Simulation summary

OH-terminated a-MoO3 (4.1 OH/nm²) as a model for molybdenum native oxide, reaction Hf(NMe2)4 → Hf(NMe2)3* + NMe2* (Hf(NMe2)4 = tetrakis(dimethylamido)hafnium), 1.46 nm² surface unit cell, gas-phase pressure of 10 Pa | transition-state theory on HSE06-D3(BJ)//r2SCAN+rVV10 (remark: r2SCAN+rVV10 missed its lab check on sticking probabilities; an electron probably moves on adsorption; from a constrained structure, not a true saddle; one patch of a glass that a learned potential made; with estimated vibrations) | base-10 logarithm of the unimolecular rate constant from the adsorbed state in s⁻¹ at 250 °C: -0.4
amorphous SiO2 with 4.1×10¹⁴ OH/cm², reaction [C2H3O2]* + Hf(MeCp)2Me(OMe) → Me* + [C2H3O2]Hf(MeCp)2(OMe) (Hf(MeCp)2Me(OMe) = methoxo(methyl)bis(methylcyclopentadienyl)hafnium) at a full inhibitor layer of acetic acid (bound by AcOH + OH* → C2H3O2* + H2O; 3.4 per nm²), 1.45 nm² surface unit cell, gas-phase pressure of 10 Pa | transition-state theory on HSE06-D3(BJ)//r2SCAN+rVV10 (remark: not checked against measurements; an unconfirmed saddle; one patch of a glass that a learned potential made; the slab has a lower form; with estimated vibrations) | base-10 logarithm of the unimolecular rate constant from the adsorbed state in s⁻¹ at 250 °C: -7.7